formula; symmetry; theory; result; measured
Mn4SnTe2; I4/mmm; r2SCAN+rVV10; "mass density 5.49 g cm⁻³; energy above the lowest-energy combination of other phases 80 meV per atom; E_coh per atom 3.47 eV atom⁻¹"; -
TmO(OH); P21/m; optB86b-vdW; "mass density 8.03 g cm⁻³; energy above the lowest-energy combination of other phases -28 meV per atom"; -
LiFeO2; P-421m; r2SCAN+U; mass density 4.39 g cm⁻³; LiFeO2 (cubic, Fm-3m): density 4.368 g/cm³ (single crystal)
HINa2O; #11; DFT-PBE; "mass density 2.58 g cm⁻³; energy above the lowest-energy combination of other phases 22 meV per atom; E_coh per atom 3.06 eV atom⁻¹"; -
HfZr4Sb4 (hafnium zirconium antimonide); #63; r2SCAN+rVV10; "mass density 8.69 g cm⁻³; energy above the lowest-energy combination of other phases 32 meV per atom; E_coh per atom 5.39 eV atom⁻¹; D(EF) 0.72 per eV per atom"; -
ThSi; Pnma; DFT-r2SCAN; "mass density 8.85 g cm⁻³; energy above the lowest-energy combination of other phases -50 meV per atom; E_coh per atom 6.02 eV atom⁻¹; D(EF) 0.55 per eV per atom"; density 9.03 g/cm³
Cs-Nb-Pb-Sn compound Cs3NbPb2Sn3; #63; DFT-PBE; "mass density 5.32 g cm⁻³; energy above the lowest-energy combination of other phases 87 meV per atom; E_coh per atom 2.89 eV atom⁻¹; D(EF) 0.51 per eV per atom"; -
Ba2YbReO6 (barium ytterbium rhenium oxide); #225; DFT-r2SCAN; "mass density 8.34 g cm⁻³; energy above the lowest-energy combination of other phases -55 meV per atom; E_coh per atom 5.92 eV atom⁻¹; D(EF) 0.49 per eV per atom"; -
NdZnSbO; P4/nmm; DFT-PBE; "mass density 6.81 g cm⁻³; energy above the lowest-energy combination of other phases -22 meV per atom"; -
VFe2B2 (vanadium iron boride); #59; DFT-PBE; "mass density 6.55 g cm⁻³; energy above the lowest-energy combination of other phases 67 meV per atom; E_coh per atom 6.00 eV atom⁻¹; D(EF) 0.53 per eV per atom"; -
MoCo2B4 (molybdenum cobalt boride); #71; DFT-PBE; "mass density 7.41 g cm⁻³; energy above the lowest-energy combination of other phases 10 meV per atom; E_coh per atom 6.32 eV atom⁻¹; D(EF) 0.28 per eV per atom"; -
LiCuFeF6 (lithium copper iron fluoride); #7; DFT-r2SCAN; "mass density 4.06 g cm⁻³; energy above the lowest-energy combination of other phases 5 meV per atom; E_coh per atom 4.19 eV atom⁻¹"; -
cubic antiperovskite Mg3NSb; -; r2SCAN+rVV10; "mass density 4.26 g cm⁻³; energy above the lowest-energy combination of other phases -57 meV per atom; E_coh per atom 3.39 eV atom⁻¹"; -
GeO6Tc2; #162; DFT-r2SCAN; "mass density 6.80 g cm⁻³; energy above the lowest-energy combination of other phases 56 meV per atom; E_coh per atom 5.38 eV atom⁻¹"; -
TlAuS2; P21/c; r2SCAN+rVV10; "mass density 7.95 g cm⁻³; E_coh per atom 3.30 eV atom⁻¹"; -
Ta6InGa; Pm-3; DFT-r2SCAN; "mass density 14.72 g cm⁻³; energy above the lowest-energy combination of other phases 102 meV per atom; E_coh per atom 6.63 eV atom⁻¹; D(EF) 1.52 per eV per atom"; -